Computed values

1. a free-standing (101) film of 8 cation layers cut from polar orthorhombic (Pca21) ZrO2, polar axis c, with 1 HF taken up on each face per 37 Å² cell: PBEsol on r2SCAN+rVV10 geometries (remark: not checked against measurements; includes the effect of the field from its faces' net charge; it may have no barrier to the lower form; only metastable) surface excess energy per unit area relative to the parent crystal and gaseous HF at 0 K, averaged over both sides 0.668 J/m2, energy above the monoclinic bulk (space group P21/c), with HF referenced to the free molecule at 0 K 245.5 meV per cation
2. free-standing (101) slab of polar orthorhombic (Pca21) Hf0.5Zr0.5O2 with 8 cation layers, c-axis polarization, alternating hafnium and zirconium planes, NH3 uptake of 3 per 37 Å² per side: PBEsol on r2SCAN+rVV10 geometries (remark: not checked against measurements; includes the effect of the field from its faces' net charge; it may have no barrier to the lower form; only metastable) surface excess energy per unit area relative to the parent crystal and gaseous NH3 at 0 K, averaged over both sides 0.508 J/m2, energy above the monoclinic bulk (space group P21/c), with NH3 referenced to the free molecule at 0 K 201.0 meV per cation